{"compound": "monoclinic Pd₅Te (010) surface", "space_group": "C2/m", "system": "4.0 Å film", "method": "PBEsol", "γ_surf [J/m²]": 1.65}
{"compound": "orthorhombic LaYIrGa (010) surface", "space_group": "Amm2", "system": "10.4 Å film", "method": "PET-OMat-S (machine-learned potential)", "γ_surf [J/m²]": 0.80}
{"compound": "monoclinic YMoN₃ (110) surface", "space_group": "P2₁/m", "system": "8.9 Å film", "method": "r2SCAN+rVV10", "γ_surf [J/m²]": 1.09}
{"compound": "tetragonal ZrIr₄Sn₆ (001) surface", "space_group": "I-42m", "system": "14.4 Å film", "method": "PBEsol", "γ_surf [J/m²]": 1.12}
{"compound": "rhombohedral Pt₃Ag₂ (10-11) surface", "space_group": "R-3m", "system": "7.2 Å film", "method": "PBEsol", "γ_surf [J/m²]": 1.85}
{"compound": "rhombohedral In₃Ga₂P₄Sb (11-20) surface", "space_group": "R3m", "system": "4.1 Å film", "method": "r2SCAN", "γ_surf [J/m²]": 0.44}
{"compound": "PdCuZnAl", "space_group": "F-43m", "system": "(110) surface, 8.4 Å film", "method": "BEEF-vdW", "remark": "doubtful: it includes the strain energy of another functional's geometry", "γ_surf [J/m²]": 1.18}
{"compound": "Ti4SiC2As", "space_group": "P-6m2", "system": "(11-20) surface, 6.2 Å film", "method": "PBEsol", "γ_surf [J/m²]": 2.42}
{"compound": "Ti2CrIr", "space_group": "Fm-3m", "system": "(110) surface, 8.6 Å film", "method": "r2SCAN+rVV10", "remark": "doubtful: it includes the strain energy of another functional's geometry", "γ_surf [J/m²]": 2.56}
{"compound": "Au2SnSb", "space_group": "R-3m", "system": "(11-20) surface, 14.2 Å film", "method": "LDA", "remark": "doubtful: it includes the strain energy of another functional's geometry", "γ_surf [J/m²]": 1.00}
{"compound": "tetragonal TiAgAl₂ (100) surface", "space_group": "I-4m2", "system": "5.8 Å film", "method": "r2SCAN+SOC", "γ_surf [J/m²]": 1.70}
{"compound": "cubic RuSn (110) surface", "space_group": "Pm-3m", "system": "4.5 Å film", "method": "vdW-DF3-opt1", "remark": "doubtful: it includes the strain energy of another functional's geometry", "γ_surf [J/m²]": 1.45}
{"compound": "triclinic Au₂Cu₁₃ (001) surface", "space_group": "P-1", "system": "11.0 Å film", "method": "EAM (force field)", "γ_surf [J/m²]": 1.48}
{"compound": "HfTiN", "space_group": "P3m1", "system": "(11-20) surface, 6.2 Å film", "method": "HSEsol", "remark": "doubtful: it includes the strain energy of another functional's geometry", "γ_surf [J/m²]": 2.57}
{"compound": "tetragonal CaTi₂Ga₄ (100) surface", "space_group": "I4/mmm", "system": "10.2 Å film", "method": "PBEsol", "γ_surf [J/m²]": 1.58}
{"compound": "tetragonal BaPbCl₄ (101) surface", "space_group": "P4/mmm", "system": "8.2 Å film", "method": "HSE06", "γ_surf [J/m²]": 0.15}
{"compound": "hexagonal Sc₃RuGa₂Al₃ (10-10) surface", "space_group": "P-62m", "system": "22.9 Å film", "method": "PBEsol", "γ_surf [J/m²]": 1.71}
{"compound": "tetragonal Ni₃Fe (100) surface", "space_group": "P4/nmm", "system": "6.1 Å film", "method": "r2SCAN", "γ_surf [J/m²]": 2.51}
{"compound": "rhombohedral KScS₂ (11-20) surface", "space_group": "R-3m", "system": "5.7 Å film", "method": "PBEsol", "γ_surf [J/m²]": 0.73}
{"compound": "cubic NaH (001) surface", "space_group": "Fm-3m", "system": "7.2 Å film", "method": "LDA", "γ_surf [J/m²]": 0.29}
{"compound": "orthorhombic Ca₂Pb (100) surface", "space_group": "Pnma", "system": "14.7 Å film", "method": "HSEsol", "remark": "doubtful: it includes the strain energy of another functional's geometry", "γ_surf [J/m²]": 0.66}
{"compound": "RaGaAs", "space_group": "P3m1", "system": "(11-20) surface, 6.5 Å film", "method": "SG4", "remark": "doubtful: it includes the strain energy of another functional's geometry", "γ_surf [J/m²]": 0.47}
{"compound": "rhombohedral Sc₃O (10-10) surface", "space_group": "R-3c", "system": "4.8 Å film", "method": "MACE-MPA-0 (machine-learned potential)", "γ_surf [J/m²]": 1.27}
{"compound": "Mg3IrCu", "space_group": "Cmcm", "system": "(100) surface, 8.9 Å film", "method": "r2SCAN", "γ_surf [J/m²]": 1.16}